Calculated properties

ZnCu2SiS2Se2 (Fmm2), P = 4 GPa
functional: hybrid DFT (HSE06)
mean electron mass: 0.21 electron masses

SnAg2CaSe4 (I-42m), same cell size and shape as CaAg2SnS4
functional: mBJ
mean electron mass: 0.35 electron masses